{"compound": "AsB₄N₂P", "space_group": "P3m1", "system": "at a pressure of 6 GPa", "method": "PET-OMat-S (machine-learned potential)", "remark": "without LO-TO splitting", "highest zone-center phonon frequency [cm⁻¹]": 954}